First-principles data

- La2 Ni1 O4 (Cmce), scandium-for-lanthanum substitution (Sc_La), dopant: Sc, 12.5%: r²SCAN total spin magnetic moment of the cell 6 μB, largest local spin magnetic moment μ_spin 1.624 μB
- half-Heusler TiPtGe (F-43m), magnesium-for-platinum substitution (Mg_Pt), 1/8 substitution: TASK total spin magnetic moment of the cell 2 μB, largest local spin magnetic moment μ_spin 0.499 μB
- spinel MnO2, neutral fluorine interstitial defect (F_i), 24 atoms/cell: LDA (remark: not the ground state) total spin magnetic moment of the cell 23 μB, largest local spin magnetic moment μ_spin 3.020 μB
- BaTiO3 (C2221), Ru substituting for Ti (site 1 of 2), 1 in 6: r2SCAN+rVV10 total spin magnetic moment of the cell 2 μB, largest local spin magnetic moment μ_spin 1.237 μB